First-principles data

| compound | case | method | remark | isotropic hyperfine parameter a for ²⁷Al [MHz] | axial part b of the aluminum-27 hyperfine interaction (A∥ = A_iso + 2b) [MHz] |
|---|---|---|---|---|---|
| w-AlN | Al(N), charge +1, spin 3/2, about C3v symmetry, nucleus: Al with 4 N at 1.85 to 1.95 Å and 1 Al at 2.61 Å, 4.58 Å from the atom with the most spin, mean of 3 alike | HSE06 | the isotropic part lacks core polarization | 5.35 | 0.71 |
| corundum (Al2O3) | P(O), charge 0, spin 1/2, about C2 symmetry, nucleus: Al with 5 O at 1.79 to 2.14 Å and 1 P at 2.24 Å, 2.24 Å from the atom with the most spin, mean of 2 alike | r2SCAN on HSE06 geometries | the isotropic part lacks core polarization | 54.9 | 6.14 |